Calculated properties

At the PBE0-D3(BJ)//ωB97X-D3(BJ) level, an intermediate along the IrCl3 + SiH2Cl2 → Ir(SiHCl2)Cl2 + HCl silylation pathway in the gas phase (triplet, whose only reacting bonds are the old Ir-Cl and the new Ir-Si) (remark: not checked against measurements; strong spin-orbit coupling is left out) shows an enthalpy at 298 K relative to the separated reactants of -107.1 kJ/mol.

According to PW6B95-D3(BJ)//ωB97X-D3(BJ), the reactant complex of the gas-phase ligand exchange TaCp(CO)4 + AlCl3 → TaCl(CO)4 + AlCpCl2 (multiplicity: singlet) (remark: not checked against measurements) has an enthalpy at 298 K relative to the separated reactants of -76.9 kJ/mol.

According to PBE0-D3(BJ)//ωB97X-D3(BJ), the encounter complex in the gas-phase protolytic reaction of Ta(NH2)I4 with NH3 yielding Ta(NH2)2I3 and HI (multiplicity: singlet) (remark: not checked against measurements) has an enthalpy at 298 K relative to the separated reactants of -97.3 kJ/mol.

At the ωB97M-V//ωB97X-D3(BJ) level, the product complex of the gas-phase abstraction Si(CH3)3(N(CH3)2) + O → Si(CH3)3(N(CH2)(CH3)) + OH (triplet spin state) (remark: not checked against measurements) shows an enthalpy at 298 K relative to the separated reactants of -77.6 kJ/mol.

At the PBE0-D3(BJ)//ωB97X-D3(BJ) level, the reactant complex of the gas-phase abstraction Co(tmeda)Cl2 + OH → Co(CH3N(CH3)CH2CHN(CH3)CH3)Cl2 + H2O (triplet; tmeda: tetramethylethylenediamine) (remark: not checked against measurements; spin-contaminated) shows an enthalpy at 298 K relative to the separated reactants of -120.3 kJ/mol.

At the PBE0-D3(BJ)//ωB97X-D3(BJ) level, the post-reactive complex in the gas-phase reaction of Rh(CH3O)2F4 with CH3OH to give Rh(CH3O)3F3 and HF (S = 3/2) (remark: not checked against measurements) shows an enthalpy at 298 K relative to the separated reactants of -97.4 kJ/mol.

At the PW6B95-D3(BJ)//ωB97X-D3(BJ) level, the reactant complex of the gas-phase oxidative addition Ru(chd)(CO)2 + PH3 → RuH(PH2)(chd)(CO)2 (singlet; chd: 1,3-cyclohexadiene) (remark: not checked against measurements) shows an enthalpy at 298 K relative to the separated reactants of -142.6 kJ/mol.

At the PBE0-D3(BJ)//ωB97X-D3(BJ) level, the pre-reaction complex of the gas-phase ligand exchange PtF6 + TiCl4 → PtClF5 + TiCl3F (triplet spin state) (remark: not checked against measurements; strong spin-orbit coupling is left out) shows an enthalpy at 298 K relative to the separated reactants of -129.9 kJ/mol.

According to r2SCAN-D4//ωB97X-D3(BJ), the pre-reaction complex of the gas-phase oxidative addition RhCl(CO) + HF → RhHClF(CO) (triplet spin state) (remark: not checked against measurements) has an enthalpy at 298 K relative to the separated reactants of -49.1 kJ/mol.

At the PBE0-D3(BJ)//ωB97X-D3(BJ) level, an intermediate (IM) formed from MoO2Br2 and SiHCl en route to the insertion product MoO2(SiHBrCl)Br in the gas phase (on the singlet surface, new bonds made with the old ones still present) (remark: not checked against measurements) shows an enthalpy at 298 K relative to the separated reactants of -160.4 kJ/mol.

At the ωB97M-V//ωB97X-D3(BJ) level, the reactant complex of the gas-phase protolysis ZrCl4 + (CH3)3CNH2 → Zr((CH3)3CNH)Cl3 + HCl (singlet) (remark: not checked against measurements) shows an enthalpy at 298 K relative to the separated reactants of -97.8 kJ/mol.

At the PBE0-D3(BJ)//ωB97X-D3(BJ) level, the reactant complex (RC) for HfI4 + (CH3)3CNH2 → Hf((CH3)3CNH)I3 + HI (protolysis, gas phase) (multiplicity: singlet) (remark: not checked against measurements) shows an enthalpy at 298 K relative to the separated reactants of -87.9 kJ/mol.

According to PBE0-D3(BJ)//ωB97X-D3(BJ), the reactant complex of the gas-phase protolysis MoHCp2F + HF → MoCp2F2 + H2 (singlet) (remark: not checked against measurements) has an enthalpy at 298 K relative to the separated reactants of -66.0 kJ/mol.

At the ωB97M-V//ωB97X-D3(BJ) level, the gas-phase Ti(CH3)Br3 + Al(CH3)3 ligand-exchange product complex before dissociation into Ti(CH3)2Br2 and Al(CH3)2Br (multiplicity: singlet) (remark: not checked against measurements) shows an enthalpy at 298 K relative to the separated reactants of -66.8 kJ/mol.

At the PBE0-D3(BJ)//ωB97X-D3(BJ) level, the post-reactive complex in the gas-phase reaction of PtF6 with HBr to give PtBrF5 and HF (triplet spin state) (remark: not checked against measurements; strong spin-orbit coupling is left out) shows an enthalpy at 298 K relative to the separated reactants of -165.9 kJ/mol.

At the PBE0-D3(BJ)//ωB97X-D3(BJ) level, an intermediate of the gas-phase reaction Mo(N(CH3)2)4 + cyclo[NHSiH2NHSiH2] → Mo(NHSiH2NHSiH2N(CH3)2)(N(CH3)2)3 (singlet, with both the old and the new bonds; second reactant: a molecular model of a silazane ring of two Si; surface modeled: silicon nitride) (remark: not checked against measurements; a structure keeps a stray imaginary mode) shows an enthalpy at 298 K relative to the separated reactants of -40.3 kJ/mol.

At the PW6B95-D3(BJ)//ωB97X-D3(BJ) level, the reactant complex (RC) for the abstraction ScBr3(g) + CH3(g) → ScBr2(g) + CH3Br(g) (calculated as a doublet) (remark: not checked against measurements) shows an enthalpy at 298 K relative to the separated reactants of -55.4 kJ/mol.

According to PW6B95-D3(BJ)//ωB97X-D3(BJ), the post-reactive complex in the gas-phase reaction of WH(O)2Cl with H2 to give WH2(O)2 and HCl (multiplicity: singlet) (remark: not checked against measurements) has an enthalpy at 298 K relative to the separated reactants of 117.1 kJ/mol.

At the r2SCAN-D4//ωB97X-D3(BJ) level, an intermediate of the gas-phase ligand exchange Ru(EtCp)(dmpd) + AlCl3 → Ru(dmpd)Cl + Al(EtCp)Cl2 (singlet, with both the old and the new bonds; dmpd: 2,4-dimethylpentadienyl) (remark: not checked against measurements) shows an enthalpy at 298 K relative to the separated reactants of -5.6 kJ/mol.

According to ωB97M-V//ωB97X-D3(BJ), the pre-reaction complex of the gas-phase ligand exchange Ti(CH3)Cl3 + AlI3 → TiCl3I + Al(CH3)I2 (multiplicity: singlet) (remark: not checked against measurements) has an enthalpy at 298 K relative to the separated reactants of -57.7 kJ/mol.

At the r2SCAN-D4//ωB97X-D3(BJ) (ωB97X-V for some structures) level, an intermediate of the gas-phase ligand exchange MoO2(acac)2 + SiH3N(CH3)2 → MoO2(N(CH3)2)(acac) + SiH3OC(CH3)(CHC(CH3)(O)) (singlet, with both the old and the new bonds; acac: acetylacetonate) (remark: not checked against measurements) shows an enthalpy at 298 K relative to the separated reactants of -2.0 kJ/mol.

According to r2SCAN-D4//ωB97X-D3(BJ), the reactant complex of the gas-phase protolysis Ti(NH2)3I + NH3 → Ti(NH2)4 + HI (singlet) (remark: not checked against measurements) has an enthalpy at 298 K relative to the separated reactants of -41.3 kJ/mol.

At the PBE0-D3(BJ)//ωB97X-D3(BJ) level, the product complex of the gas-phase protolysis RhCl2I + HI → RhClI2 + HCl (triplet) (remark: not checked against measurements) shows an enthalpy at 298 K relative to the separated reactants of -79.8 kJ/mol.

At the ωB97M-V//ωB97X-D3(BJ) level, the reactant complex of the gas-phase protolysis SiH(N(CH3)2)3 + HCOOH → SiH(N(CH3)2)2(OCHO) + HN(CH3)2 (singlet) (remark: not checked against measurements) shows an enthalpy at 298 K relative to the separated reactants of -41.0 kJ/mol.